Calculated properties

Compound  Functional  Remark  Result
monolayer WSSe stacked on monolayer HfS2  HSE06 with r2SCAN's spin-orbit shift  -  calculated band gap Eg of HfS2 2.01 eV; calculated band gap Eg of WSSe 1.90 eV
hexagonal Ru(0001)/tetragonal BaHI(001)  r2SCAN+rVV10  this method failed a lab check: work of separation  interfacial work of separation 0.805 J m-2
fcc Cu(100)/rock-salt KF(100)  r2SCAN+rVV10  this method failed a lab check: work of separation  interfacial work of separation 0.326 J m-2
hexagonal La(0001)/cubic LaMg2(111)  r2SCAN+rVV10  -  interfacial work of separation 1.96 J m-2; shortest interatomic distance across the interface 3.48 Å; work function difference (La minus LaMg2) -0.494 eV